Simulation summary

Within r2SCAN, cubic HoOH in F4̄3m, no. 216 is found to have a bulk modulus of 136 GPa.
tetragonal Nb₅Cu in P4/mmm, no. 123 was studied in PBEsol, where its bulk modulus equals 181 GPa.
tetragonal MoPt₈ in I4/mmm, no. 139 was studied in PET-OMat-S (machine-learned potential), where its bulk modulus equals 247 GPa.
monoclinic La₂CoPtO₆ in P2₁/c, no. 14 was studied in r2SCAN, where its bulk modulus equals 171 GPa.
Sc2CoAs in Amm2 was studied in SevenNet-0 (machine-learned potential), where its bulk modulus equals 109 GPa.
Within PBEsol, hexagonal Y₂Zn₆Ge₃ in P6̄2m, no. 189 is found to have a bulk modulus of 90 GPa.
monoclinic Pd₅Te in C2/m, no. 12 was studied in PBEsol, where its bulk modulus equals 166 GPa.
Within PBEsol, Ca3SbBr3 in Pm-3m is found to have a bulk modulus of 33 GPa.
Within PBEsol, monoclinic Ga₄Al₃N₇ in Cm, no. 8 is found to have a bulk modulus of 194 GPa.
Within PET-OMat-S (machine-learned potential), monoclinic CrPd₃Pt in Cm, no. 8 is found to have a bulk modulus of 130 GPa.
La2Ir2Pt2P3 in I-4m2 was studied in PBEsol, where its bulk modulus equals 174 GPa.
Ir4Cu3Ni in Fmm2 was studied in PET-OMat-S (machine-learned potential), where its bulk modulus equals 228 GPa.